When Pb4Sn4S4Te3Se (space group I4/mmm, No. 139) is calculated with PET-OMAD-S (machine-learned potential) (remark: doubtful: the cell and its end members may not have kept one structure), the energy of mixing from PbSnSSe and PbSnSTe in the P4/mmm structure is 1.128 meV/atom.